Within r2SCAN+rVV10, the etch step (*Si)2(*SiBr)SiBr + Br2(g) → (*Si)(*SiBr)SiBr2 + *SiBr (Br2 breaking the Si-Si back bond) on Si(100)-(2×1), with one Br on each dimer atom (1.18 nm² cell) is found to have a zero-point correction to the activation barrier (from the adsorbed state) of -0.02 eV, a zero-point correction to the transition-state energy (relative to the separated reactants) of -0.01 eV, a zero-point correction to the adsorption energy before reaction of 0.01 eV and a zero-point correction to the reaction energy (from the separated reactants to the product) of 0.02 eV.